Computed values

Formula, Space group, System, Theory, Remark, Result, lab value
O6Pb2SnTi, P4/mmm, -, SCAN, doubtful, directionally averaged hole effective mass (harmonic mean) 1.422 m0, -
N2NbTi, C2/m, -, PBEsol, -, mean atomic volume 9.9 Å³ per atom, -
O6PbSrTi2, Imm2, uniaxial [001] strain of +3%, HSE06, -, computed band gap E_g 3.67 eV, Pb0.5Sr0.5TiO3 (alloy): optical gap = 3.55 eV (film)
ordered TiS1.5Te0.5, P3m1, -, rev-vdW-DF2, -, crystal density 4.220 g/cm³; mean distance to the closest neighbouring atom 2.496 Å; a-axis lattice constant 3.407 Å; lattice constant c 25.02 Å; mean Ti-site bond distance (CN = 6) 2.533 Å, -